## 4.9 nm⁻² single-silanol α-cristobalite SiO2(101) modified by 0.6 nm⁻² HCl, recoil ejection of H2O from the surface, kick along the outward normal to the group H2O as a whole, which has no covalent bonds to the surface and whose O lies 0.34 Å below the highest atom, 1.63 nm² cell at 0 K, one trajectory after a recoil of 0.7042 eV
r2SCAN molecular dynamics results
remark: may be off, as the trajectory didn't conserve energy well
greatest force pulling the H2O back: 0.40 eV/Å
rise of the H2O at the greatest force: 0.81 Å
angle of its flight from the normal (as the H2O comes clear): 14 degrees
kinetic energy of its lateral motion (as the H2O comes clear): 0.01 eV
kinetic energy of its rotation and vibration (as the H2O comes clear): 0.01 eV
kinetic energy of the slab (as the H2O comes clear): 0.02 eV

## rearranged form of amorphous HfO2 with F, then modified (added HF: 1.7 per nm²), recoil ejection of H2O from the surface, kick along the outward normal to the group H2O as a whole, which has 1 O-Hf bond to the surface and whose O lies 0.58 Å below the highest atom, 1.19 nm² cell at 0 K, one trajectory after a recoil of 1.717 eV
r2SCAN molecular dynamics results
remark: may be off, as the trajectory didn't conserve energy well; a learned potential made the glass
greatest force pulling the H2O back: 1.19 eV/Å
rise of the H2O at the greatest force: 0.48 Å
angle of its flight from the normal (as the H2O comes clear): 12 degrees
kinetic energy of its lateral motion (as the H2O comes clear): 0.02 eV
kinetic energy of its rotation and vibration (as the H2O comes clear): 0.00 eV
kinetic energy of the slab (as the H2O comes clear): 0.19 eV